AgLaCu (P4/nmm), on the lattice of MgLaCu by r²SCAN → density of states within about 0.2 eV of the Fermi level 0.810 states/eV per atom, Drude plasma energy (mean over directions) 4.164 eV, Drude plasma energy (in the basal plane) 4.685 eV, Drude plasma energy (along c) 2.847 eV, resistivity times mean free path, ρλ (mean over directions) 13.04 10⁻¹⁶ Ω m², resistivity times mean free path, ρλ (in the basal plane) 10.32 10⁻¹⁶ Ω m²
CSiSn3 (R3m, rhombohedral) by LDA → density of states within about 0.2 eV of the Fermi level 0.229 states/eV per atom
CuAu-type IrNb by HSE06 → density of states within about 0.2 eV of the Fermi level 0.667 states/eV per atom, mean Fermi velocity 7.311 10⁵ m/s
ordered SrNiRuSi1.5Ge0.5 (C2, monoclinic), (001) in-plane biaxial strain of -1.5% by r2SCAN+rVV10 → density of states within about 0.2 eV of the Fermi level 0.349 states/eV per atom, energy relative to the unstrained cell 5.188 meV/atom, mean in-plane stress, positive in tension -3.304 GPa
Cu2MgSr (R3m, rhombohedral), fixed SrMgZn2 cell by HSEsol → density of states within about 0.2 eV of the Fermi level 0.414 states/eV per atom, mean Fermi velocity 7.538 10⁵ m/s
Hf2Se3TaTe3 (P3m1, trigonal) by TM → density of states within about 0.2 eV of the Fermi level 0.416 states/eV per atom
ScTi2RuN (I4/mcm) by rSCAN → density of states within about 0.2 eV of the Fermi level 0.888 states/eV per atom
HfRhCuSn (F-43m) by r²SCAN → density of states within about 0.2 eV of the Fermi level 0.254 states/eV per atom, mean Fermi velocity 3.065 10⁵ m/s, shear modulus (Hill average) 29.15 GPa, Young's modulus (Hill average) 82.65 GPa, elastic constant C11 175.2 GPa, elastic constant C12 164.0 GPa
N4TaTi2Zr (Pmm2, orthorhombic) by mBEEF → density of states within about 0.2 eV of the Fermi level 0.425 states/eV per atom
B6MoV2 (P6/mmm, hexagonal) by rMGGAC (remark: doubtful: the run may have ended in a false, metastable or unconverged electronic or spin state) → density of states within about 0.2 eV of the Fermi level 0.505 states/eV per atom
Mo5NbTi2 (I4/mmm, tetragonal) by HISS → density of states within about 0.2 eV of the Fermi level 0.989 states/eV per atom
ordered Sn0.3Si0.7 (I-4m2, tetragonal) by vdW-DF3-opt2 (remark: doubtful: the average over energy may be far from the value at the Fermi level itself, and can even change the other way) → density of states within about 0.2 eV of the Fermi level 0.142 states/eV per atom
LaPPt (P-6m2, hexagonal) by PBEsol → density of states within about 0.2 eV of the Fermi level 0.424 states/eV per atom, mean Fermi velocity 3.265 10⁵ m/s, shear modulus (Hill average) 48.20 GPa, Young's modulus (Hill average) 128.2 GPa, elastic constant C11 220.3 GPa, elastic constant C12 135.4 GPa
Ge3Pt2S2Se3 (R3m, rhombohedral), P = 0.5 GPa by r²SCAN → density of states within about 0.2 eV of the Fermi level 0.309 states/eV per atom
MgSc2Pd3 (P4/mmm) by MS-PBEl (remark: doubtful) → density of states within about 0.2 eV of the Fermi level 0.469 states/eV per atom
Ag5Ni (Cmmm, orthorhombic) by HSEsol → density of states within about 0.2 eV of the Fermi level 0.285 states/eV per atom